Simulation summary

Crystal & Space group & Functional & Remark & Energy of mixing from CdZnIn4O8 and CdZnAl4O8 in the R3m structure [meV/atom] \\
\hline
CdZnAlIn$_{3}$O$_{8}$ & R3m & SevenNet-l3i5 (machine-learned potential) & doubtful: the cell and its end members may not have kept one structure & 59.76 \\